Calculated properties

Compound  Symmetry  Theory  Result
GaPO4·H2O  C2/c  r2SCAN shifted to the HSE06 gap  RI (long-wavelength limit) 1.65; electronic dielectric constant 2.71; 589 nm refractive index 1.66; long-wavelength Δn 0.072; optical anisotropy Δn (589 nm) 0.073; Abbe value 80
BBiS4Sr  C2/m  r2SCAN+rVV10 shifted to the HSE06 gap  RI (long-wavelength limit) 2.60; electronic dielectric constant 6.77; 589 nm refractive index 2.84; long-wavelength Δn 0.405; optical anisotropy Δn (589 nm) 0.608; direct absorption onset at α = 1 μm⁻¹ 2.72 eV
MoP2O8  P21212  r2SCAN+rVV10 shifted to the HSE06 gap  RI (long-wavelength limit) 1.81; electronic dielectric constant 3.26; 589 nm refractive index 1.84; long-wavelength Δn 0.016; optical anisotropy Δn (589 nm) 0.018; Abbe value 38
Ba2PdO3 (barium palladium oxide)  Immm  r2SCAN shifted to the HSE06 gap  RI (long-wavelength limit) 2.20; electronic dielectric constant 4.83; 589 nm refractive index 2.31; long-wavelength Δn 0.227; optical anisotropy Δn (589 nm) 0.284; direct absorption onset at α = 1 μm⁻¹ 3.16 eV
α-O8Pb3V2  -  r2SCAN shifted to the HSE06 gap  RI (long-wavelength limit) 2.24; electronic dielectric constant 5.03; 589 nm refractive index 2.33; long-wavelength Δn 0.125; optical anisotropy Δn (589 nm) 0.146; Abbe value 21
CuRhS2 (copper rhodium sulfide)  P21/m  r2SCAN shifted to the HSE06 gap  RI (long-wavelength limit) 3.32; electronic dielectric constant 11.0; 589 nm refractive index 4.54; long-wavelength Δn 0.094; optical anisotropy Δn (589 nm) 0.584; direct absorption onset at α = 1 μm⁻¹ 2.02 eV
K4La3PuTe8 (potassium lanthanum plutonium telluride)  R-3m  r2SCAN+rVV10 shifted to the HSE06 gap  RI (long-wavelength limit) 2.36; electronic dielectric constant 5.59; 589 nm refractive index 2.60; long-wavelength Δn 0.166; optical anisotropy Δn (589 nm) 0.341; direct absorption onset at α = 1 μm⁻¹ 2.13 eV
Lu2(SO4)3  R-3c  r2SCAN shifted to the HSE06 gap  RI (long-wavelength limit) 1.55; electronic dielectric constant 2.40; 589 nm refractive index 1.56; long-wavelength Δn 0.003; optical anisotropy Δn (589 nm) 0.003; Abbe value 69
BrMoO4Sc  C2/m  r2SCAN shifted to the HSE06 gap  RI (long-wavelength limit) 1.94; electronic dielectric constant 3.75; 589 nm refractive index 2.00; long-wavelength Δn 0.040; optical anisotropy Δn (589 nm) 0.044; Abbe value 21
Tl2CrCl5 (thallium chromium chloride)  P4/mmm  r2SCAN+U+rVV10 shifted to the HSE06 gap  RI (long-wavelength limit) 1.98; electronic dielectric constant 3.94; 589 nm refractive index 2.05; long-wavelength Δn 0.029; optical anisotropy Δn (589 nm) 0.037; direct absorption onset at α = 1 μm⁻¹ 3.28 eV
RbY2InSe4  P-6m2  r2SCAN+rVV10 shifted to the HSE06 gap  RI (long-wavelength limit) 2.55; electronic dielectric constant 6.49; 589 nm refractive index 2.78; long-wavelength Δn 0.035; optical anisotropy Δn (589 nm) 0.052; direct absorption onset at α = 1 μm⁻¹ 2.86 eV
Y2O2(O2)  C2/m  r2SCAN shifted to the HSE06 gap  RI (long-wavelength limit) 1.90; electronic dielectric constant 3.63; 589 nm refractive index 1.93; long-wavelength Δn 0.139; optical anisotropy Δn (589 nm) 0.148; Abbe value 48
MnPtPaO6 (manganese platinum protactinium oxide)  C2/c  r2SCAN shifted to the HSE06 gap  RI (long-wavelength limit) 2.58; electronic dielectric constant 6.68; 589 nm refractive index 2.98; long-wavelength Δn 0.138; optical anisotropy Δn (589 nm) 0.352; direct absorption onset at α = 1 μm⁻¹ 2.26 eV
MgZnMoO4 (magnesium zinc molybdenum oxide)  Imma  r2SCAN+U shifted to the HSE06 gap  RI (long-wavelength limit) 2.14; electronic dielectric constant 4.56; 589 nm refractive index 2.30; long-wavelength Δn 0.199; optical anisotropy Δn (589 nm) 0.399; direct absorption onset at α = 1 μm⁻¹ 1.93 eV
Pt2VS6 (platinum vanadium sulfide)  P-1  r2SCAN+rVV10 shifted to the HSE06 gap  RI (long-wavelength limit) 3.58; electronic dielectric constant 12.8; 589 nm refractive index 3.98; long-wavelength Δn 1.045; optical anisotropy Δn (589 nm) 1.111; direct absorption onset at α = 1 μm⁻¹ 0.98 eV
La3AtO7  Cmcm  r2SCAN shifted to the HSE06 gap  RI (long-wavelength limit) 2.19; electronic dielectric constant 4.81; 589 nm refractive index 2.29; long-wavelength Δn 0.034; optical anisotropy Δn (589 nm) 0.014; Abbe value 16